Computed values

formula  symmetry  theory  result
BaNiRh2  R-3m  r2SCAN  field gradient Vzz (Ba) -15.5 ×10²¹ V/m²; field gradient's asymmetry (Ba) 0.00; quadrupole coupling size (Ba) 88.5 MHz; highest NQR line (Ba) 44.2 MHz; field gradient Vzz (Ni) -2.43 ×10²¹ V/m²; field gradient's asymmetry (Ni) 0.00
YbRh2Si2  I4/mmm  r2SCAN  electrons per atom (filled shells, Yb 5d) 1.9; band centre from the Fermi level (filled shells, Yb 5d) -4.13 eV; electrons per atom (filled shells, Yb 4f) 13.7; band centre from the Fermi level (filled shells, Yb 4f) -0.51 eV; electrons per atom (filled shells, Rh 4d) 8.4; band centre from the Fermi level (filled shells, Rh 4d) -3.44 eV